formula & system & theory & remark & quadrupole coupling C_Q of ¹⁷O [MHz] \\
\hline
amorphous InGaZnO$_{4}$ generated with a cooling rate of 3 K/ps & O atom (bonded to 2 In and 1 Ga; to 2 In, 1 Ga and 1 Zn without the defect; 2.71 Å from the defect) at an O vacancy (charge 0; the missing O was bonded to 3 In and 1 Zn; nearest metals In at 1.4 Å, In at 2.0 Å, In at 2.7 Å, Zn at 2.7 Å and Ga at 3.1 Å) & LAK on r2SCAN geometries & such values missed their lab check; a learned potential made the glass; it may ionize in a larger cell & 2.81 \\